Simulation summary

compound  space group  case  method  remark  oxygen-17 hyperfine interaction tensor eigenvalue closest to zero [MHz]  intermediate-magnitude principal value of the ¹⁷O hyperfine tensor [MHz]  ¹⁷O principal hyperfine coupling constant (largest in magnitude) [MHz]  A$_{iso}$^core(¹⁷O) [MHz]
ferroelectric orthorhombic HfO$_{2}$  -  oxygen self-interstitial ($\mathrm{O_{i}}$), charge -1, spin 1/2, about C1 symmetry, nucleus: O with 3 Hf at 2.05 to 2.14 Å, 2.48 Å from the atom with the most spin  HSE06 hybrid DFT  this charge is never the stable one; the electron may be partly the host's own  -0.95  -1.07  -16.5  4.14
α-quartz SiO$_{2}$  P3$_{2}$21  boron substituting for silicon neighboring arsenic substituting for silicon ($\mathrm{B_{Si}}$–$\mathrm{As_{Si}}$), charge -1, spin 1/2, about C1 symmetry, nucleus: O with 1 Si at 1.61 Å and 1 As at 1.76 Å, 1.76 Å from the atom with the most spin  HSE06 hybrid DFT  this charge is never the stable one  -15.2  -15.4  -30.3  3.19
α-Al$_{2}$O$_{3}$  -  aluminum vacancy neighboring nitrogen substituting for oxygen ($\mathrm{V_{Al}}$–$\mathrm{N_{O}}$), charge -1, spin 1/2, about C1 symmetry, nucleus: O with 4 Al at 1.84 to 1.94 Å, 2.42 Å from the atom with the most spin  HSE06 hybrid DFT  -  -6.61  -6.80  -21.0  3.33